{"compound": "cristobalite-type PON", "space_group": "#24", "method": "r2SCAN meta-GGA", "mean atomic volume [Å3/atom]": 12.4}
{"compound": "Nb10Ge7", "space_group": "#162", "method": "r2SCAN meta-GGA", "crystal density [g/cm3]": 8.39, "formation energy with respect to competing phases [meV per atom]": 8, "E_coh per atom [eV/atom]": 5.90, "electronic density of states at the Fermi level N(EF) [per eV per atom]": 0.57}
{"compound": "AlMg22La6", "space_group": "#225", "method": "r2SCAN meta-GGA", "mean atomic volume [Å3/atom]": 26.4}
{"compound": "AcRh2B2", "space_group": "Fddd", "method": "r2SCAN meta-GGA", "mean atomic volume [Å3/atom]": 15.8}
{"compound": "ZnCs4O3", "space_group": "#41", "method": "r2SCAN meta-GGA", "mean atomic volume [Å3/atom]": 29.5}
{"compound": "UO2F2(0001) slab", "space_group": "#166", "method": "HSE06, with the vacuum from r²SCAN+rVV10", "HSE06 ionization potential [eV]": 10.35, "electron affinity χ of the lowest-energy surface calculated with HSE06 [eV]": 5.24}
{"compound": "MoS2: monolayer MoS2 with 1 Ni and 3 O added, structure 9b63f1", "method": "r2SCAN meta-GGA", "E − E_start [eV]": -4.74}
{"compound": "AgSb2Te4", "space_group": "#166", "method": "r²SCAN+rVV10", "crystal density [g/cm3]": 6.84, "formation energy with respect to competing phases [meV per atom]": -1, "E_coh per atom [eV/atom]": 2.80, "electronic density of states at the Fermi level N(EF) [per eV per atom]": 0.41}
{"compound": "V6O2N", "space_group": "P-31m", "system": "(10-10) surface", "method": "r2SCAN meta-GGA", "γ_surf [J/m²]": 2.11}
{"compound": "SiC: 4H-SiC with 2 N added and 3 C removed, in charge state +2, structure 1b022c", "method": "PBEsol", "E − E_start [eV]": 0.30}
{"compound": "Pt2O3F2", "space_group": "#15", "method": "r2SCAN meta-GGA", "total magnetic moment per atom [μB per atom]": 0.00}
{"compound": "HgCaO2", "space_group": "#166", "method": "r²SCAN+rVV10", "total magnetic moment per atom [μB per atom]": 0.00}